At the r²SCAN+rVV10 level, the etch step *WOCl3 + *Cl → WOCl4(g) (the W is an adatom, and takes Cl from the terrace) on W(110) with 5.3 Cl per nm² on its terrace (1.13 nm² cell) (remark: not checked against measurements) shows a forward activation energy of 0.77 eV, a barrier for the reverse step, starting from an intermediate of 0.27 eV and a largest cumulative energy rise from any state to a later one on the reaction and desorption pathway of 5.37 eV. At the HSE06-D3(BJ)//r²SCAN+rVV10 level, the reaction OH* + EtOH → OEt* + H2O (EtOH = ethanol) on amorphous Ta2O5 with 4.7×10¹⁴ OH/cm² (1.27 nm² cell) (remark: r2SCAN+rVV10 missed its lab check on barriers; one patch of a glass that a learned potential made; the slab has a lower form) shows an Ea from the adsorbed state of 0.74 eV and an apparent barrier (transition state vs. separated reactants) of -0.41 eV. At the r²SCAN+rVV10 level, the etch step (*Ge)3GeCl + HF(g) → (*Ge)2GeClF + *GeH (HF breaking the Ge-Ge back bond) on Cl-Ge(111) surface with each top Ge atom singly terminated (1.25 nm² cell) (remark: this method missed its lab check on barriers) shows an energy barrier from the adsorbed reactants to the transition state of 2.31 eV, an E(TS) − E(separated reactants) of 2.15 eV and a reverse barrier of 1.24 eV. At the r²SCAN+rVV10 level, the reaction BH2* → BH* + H* (decomposition of an adsorbed fragment; the group's H moves to a surface Si atom that is three or more bonds from its site, and its B atom bonds to a surface Si atom that is two bonds from its site) at the two atoms of one dimer (Si-BH2 and Si-H) on otherwise clean Si(001)-2×1, strained by −1.5% in its plane (2.29 nm² cell) (remark: this method missed its lab check on barriers; a lower path may exist; a state with two lone dangling bonds may have a lower, spin-polarized form; the surface rearranged as it relaxed) shows a ΔE‡ (from the start of the path) of 1.88 eV and a reverse barrier of 2.42 eV. At the rev-vdW-DF2//r²SCAN+rVV10 level, the etch step (*Ge)(*Si)Si(OH)2 + H2O(g) → (*Ge)Si(OH)3 + *SiH (H2O breaking the Si-Si back bond; once the site has reacted with 1 H2O) on Si0.5Ge0.5(100)-(2×1), with one H on each dimer atom (at the Si that starts bonded to O at 1.64, O at 1.65, Si at 2.36 and Ge at 2.41 Å, whose 2.36 Å bond breaks, 1.22 nm² cell) (remark: r2SCAN+rVV10 missed its lab check on barriers; one random arrangement of the alloy) shows an energy barrier from the adsorbed reactants to the transition state of 1.28 eV, an E(TS) − E(separated reactants) of 0.81 eV and a reverse barrier of 1.62 eV. At the ωB97M-V//r²SCAN+rVV10 level, the etch step (*O)2SiF(OH) + HF(g) → (*O)SiF2(OH) + *OH (HF breaking the Si-O back bond) on OH-covered amorphous SiO2 (4.1 nm⁻²) (at a site where one Si atom starts bonded to F at 1.59, O at 1.59, O at 1.61, O at 1.63 Å, 1.45 nm² cell) (remark: r2SCAN+rVV10 missed its lab check on barriers; a higher saddle may lie on the way; one patch of a glass that a learned potential made; one site of one small amorphous model; the reference surface relaxed to a lower form; the surface is metastable, as it has a lower form) shows an intrinsic activation energy (relative to the adsorbed reactant) of 1.16 eV, an energy of the transition state relative to the isolated reactants of 0.44 eV and a reverse barrier of 0.82 eV. According to HSE06-D3(BJ)//r²SCAN+rVV10, the reaction O-H* + SiHCl3 → O-SiCl3* + H2 on amorphous Al2O3 with 7.2×10¹⁴ OH/cm² (1.11 nm² cell) (remark: r2SCAN+rVV10 missed its lab check on barriers; a higher saddle may lie on the way; includes a surface proton's move; one patch of a glass that a learned potential made; other bonds change too; the slab has a lower form) has an Ea from the adsorbed state of 0.77 eV. According to RPBE//r²SCAN+rVV10, the ligand transfer F* + TiCl4 → Cl* + TiFCl3, which hands Cl to a top La atom (originally bonded to 9 F) on LaF3 (0001) surface (1.33 nm² cell) (remark: r2SCAN+rVV10 missed its lab check on barriers; a higher saddle may lie on the way; other bonds change too; the saddle may be that of another motion) has an intrinsic activation energy (relative to the adsorbed reactant) of 0.34 eV, an energy of the transition state relative to the isolated reactants of 0.54 eV, a reverse reaction barrier with the products still adsorbed of 0.49 eV and a largest cumulative energy rise from any state to a later one on the reaction and desorption pathway of 0.54 eV. According to rev-vdW-DF2//r²SCAN+rVV10, the reaction Ru(PhEt)(Et-chd·H)* + H2 → RuH(PhEt)* + Et-chd·H2 on O-Ru(PhEt)(Et-chd·H)* on a-TiO2 (4.1 OH per nm²), formed by reaction of Ru(PhEt)(Et-chd) with O-H* (1.46 nm² cell) (remark: not checked against measurements; a higher saddle may lie on the way; a lower path may exist; one patch of a glass that a learned potential made; the precursor's own reaction is doubtful; the saddle may be that of another motion) has an Ea from the adsorbed state of 1.30 eV and an apparent barrier (transition state vs. separated reactants) of 1.21 eV. At the rev-vdW-DF2//r²SCAN+rVV10 level, the ligand transfer F* + HBr → Br* + HF, which hands Br to a top Zn atom (originally bonded to 4 F and 1 O) on fluorinated (10-10) facet of wurtzite-phase ZnO carrying 11.9 F per square nanometre (1.34 nm² cell) (remark: r2SCAN+rVV10 missed its lab check on barriers; a higher saddle may lie on the way; the saddle covers only a later part of the step; the surface is metastable, as it has a lower form) shows an intrinsic activation energy (relative to the adsorbed reactant) of 0.14 eV, an energy of the transition state relative to the isolated reactants of -0.14 eV and a largest cumulative energy rise from any state to a later one on the reaction and desorption pathway of 0.15 eV. According to rev-vdW-DF2//r²SCAN+rVV10, the reaction Si2H6(g) + H* → SiH3* + SiH4(g) (exchange with a surface group; the molecule's Si atom gives one of its own H atoms to the leaving group, and takes the surface's) at a surface Si atom on H-covered Si(001)-2×1, with one C atom just under the site (2.36 nm² cell) (remark: not checked against measurements) has an activation barrier from the adsorbed state of 1.81 eV, an apparent activation energy (TS relative to the separated reactants) of 1.49 eV, a reverse activation barrier measured from the adsorbed final state of 1.84 eV and a max(Ej − Ei) over all states i and later states j of the reaction path, including the desorbed state of 1.81 eV. According to optB88-vdW//r²SCAN+rVV10, the reaction SiMe3Cl → SiC3H9* + Cl* (SiMe3Cl = chlorotrimethylsilane) on Mo(110) (clean surface) (1.12 nm² cell) (remark: r2SCAN+rVV10 missed its lab check on barriers) has an Ea from the adsorbed state of 0.44 eV and an apparent barrier (transition state vs. separated reactants) of -0.33 eV. According to r²SCAN+rVV10, the reaction H* + H* → H2(g) (recombinative desorption) at neighbouring atoms of two dimers in one row (Si-H and Si-H) on H-covered Si(001)-2×1, with one P atom in the nearest like top site that isn't bonded to the site (no H on P, 2.36 nm² cell) (remark: this method missed its lab check on barriers) has an activation energy barrier (Ea) of 2.34 eV, a reverse activation barrier measured from the adsorbed final state of 0.08 eV and a max(Ej − Ei) over all states i and later states j of the reaction path, including the desorbed state of 2.34 eV. According to r²SCAN+rVV10, the reaction O-H* + Ru(cymene)(chd) → O-Ru(chd)(cymene·H)* (Ru(cymene)(chd) = (1,3-cyclohexadiene)(p-cymene)ruthenium) on amorphous WO3 with 4.1 OH per nm² (a model of tungsten's native oxide) (1.46 nm² cell) (remark: this method missed its lab check on barriers; a lower path may exist; an electron probably moves on adsorption; one patch of a glass that a learned potential made; the adsorbed molecule is an ion) has an Ea from the adsorbed state of 2.00 eV. At the r²SCAN on r²SCAN+rVV10 geometries level, the reaction Si-O + HBr → Si-Br + H-O of one molecule with one Si-O bond in Si2N2O in non-crystalline form (at the bond with the lowest transition state found) (remark: barely checked against measurements; a learned potential made the glass; probably about 0.2 eV too low, to judge by coupled cluster on molecules; the attacked bond doesn't fully break) shows an activation energy relative to the molecule's lowest-energy state next to the bond of 0.23 eV. According to rev-vdW-DF2//r²SCAN+rVV10, the reaction N-H* + Ru(dmpd)2 → N-Ru(dmpd)* + Hdmpd (Ru(dmpd)2 = bis(2,4-dimethylpentadienyl)ruthenium) on AlN(0001), with NH2 on three in four of the top Al atoms and NH3 on the rest (1.00 nm² cell) (remark: r2SCAN+rVV10 missed its lab check on barriers; a lower path may exist; the polar slab has an unscreened field) has an Ea from the adsorbed state of 2.59 eV and an apparent barrier (transition state vs. separated reactants) of 1.98 eV. According to rev-vdW-DF2//r²SCAN+rVV10, the reaction GeH4(g) → GeH3* + H* (dissociative adsorption) at the two atoms of one dimer (bare Si and bare Si) on clean, fully strained Si0.25Ge0.75(001)-2×1, lattice-matched in plane to Si (strain −3.0%) (2.36 nm² cell) (remark: r2SCAN+rVV10 missed its lab check on barriers; one random arrangement of the alloy; other bonds change too; the saddle covers only part of the step) has an activation barrier from the adsorbed state of 0.40 eV and an apparent activation energy (TS relative to the separated reactants) of 0.08 eV. According to rev-vdW-DF2//r²SCAN+rVV10, the reaction (O)2Sn(NMe2)2* + H2O → (O)2Sn(NMe2)(OH)* + HNMe2 (co-reactant's ligand exchange; following O-H* + Sn(NMe2)4 → O-Sn(NMe2)3* + HNMe2 and then O-H* + O-Sn(NMe2)3* → (O)2Sn(NMe2)2* + HNMe2; the grafted Sn is bonded to two O of the surface) on hydroxylated rutile SnO2(110) with 4.7 terminal OH and 4.7 bridging OH per nm² (1.29 nm² cell) (remark: r2SCAN+rVV10 missed its lab check on barriers; a lower path may exist; sensitive to the slab's thickness; the starting fragment isn't quite the equation's) has an activation barrier from the adsorbed state of 0.57 eV, an apparent activation energy (TS relative to the separated reactants) of -0.19 eV, a reverse activation barrier measured from the adsorbed final state of 0.82 eV and a max(Ej − Ei) over all states i and later states j of the reaction path, including the desorbed state of 0.88 eV. At the r²SCAN+rVV10 level, the reaction [C2H6N]* + RuCp2 → C5H5* + [C2H6N]Ru(C5H5) (RuCp2 = bis(cyclopentadienyl)ruthenium) at a full inhibitor layer of bis(dimethylamino)dimethylsilane (bound by SiMe2(NMe2)2 → SiC4H12N* + C2H6N*; 1.1 per nm²) on clean TiN(100) surface (1.78 nm² cell) (remark: not checked against measurements; a structure isn't fully relaxed; from a constrained structure, not a true saddle; its electronic state is in doubt) shows an Ea from the adsorbed state of 3.59 eV. At the rev-vdW-DF2//r²SCAN+rVV10 level, the reaction N-H* + AlCl3 → N-AlCl2* + HCl (first ligand exchange) on β-Si3N4(0001) with 6.0 NH2 and 6.0 NH per nm² (1.50 nm² cell) (remark: r2SCAN+rVV10 missed its lab check on barriers; the saddle may be that of another motion) shows an activation barrier from the adsorbed state of 1.34 eV, an apparent activation energy (TS relative to the separated reactants) of -0.84 eV, a reverse barrier relative to an intermediate state of 0.26 eV and a max(Ej − Ei) over all states i and later states j of the reaction path, including the desorbed state of 1.66 eV. According to RPBE//r²SCAN+rVV10, the reaction SiMe3(NHSiMe3) → Si2C5H16N* + CH3* (SiMe3(NHSiMe3) = hexamethyldisilazane) on Ru(0001) (clean surface) (1.01 nm² cell) (remark: r2SCAN+rVV10 missed its lab check on barriers) has an Ea from the adsorbed state of 1.37 eV and an apparent barrier (transition state vs. separated reactants) of 2.19 eV. At the ωB97M-V//r²SCAN+rVV10 level, the etch step *GaCl2 + HF(g) → *GaCl2-F + H (on 1 N) (HF splitting its H-F bond) on GaN(0001), with three Cl for every four top Ga atoms (1.05 nm² cell) (remark: not checked against measurements; a barrierless path may exist; a higher saddle may lie on the way; the polar slab has an unscreened field; the saddle covers only a later part of the step) shows an intrinsic activation energy (relative to the adsorbed reactant) of 1.56 eV, an energy of the transition state relative to the isolated reactants of 1.14 eV and an overall energy barrier (largest energy rise from any state to any later state) of 1.56 eV. According to RPBE//r²SCAN+rVV10, the etch step *Zr + *OH + HF(g) → *Zr-F + H2O(g) (HF turning OH into H2O; once the site has reacted with 1 HF) on adsorbate-free m-ZrO2(001) (1.07 nm² cell) (remark: not checked against measurements; a barrierless path may exist; a lower path may exist; the surface is metastable, as it has a lower form) has an intrinsic activation energy (relative to the adsorbed reactant) of 0.53 eV, an energy of the transition state relative to the isolated reactants of 0.26 eV and a reverse reaction barrier with the products still adsorbed of 0.68 eV. At the ωB97M-V//r²SCAN+rVV10 level, the reaction O-H* + HfI4 → O-HfI3* + HI on amorphous HfO2 with 6.7×10¹⁴ OH/cm² (1.19 nm² cell) (remark: r2SCAN+rVV10 missed its lab check on barriers; one patch of a glass that a learned potential made) shows an Ea from the adsorbed state of 0.98 eV and an apparent barrier (transition state vs. separated reactants) of -2.26 eV.